First-principles data

Compound & Symmetry & Case & Theory & Remark & Quadrupole coupling eQVzz/h of ⁷³Ge [MHz] \\
\hline
rutile GeO2 & P42/mnm & Ru on Ge's site, charge +1, spin 3/2, about D2h symmetry, nucleus: Ge with 6 O at 1.87 to 1.95 Å, 3.48 Å from the atom with the most spin, mean of 4 alike & DD-PBE0 on HSE06 geometries & the sign means little, as η is near 1 & 19.8 \\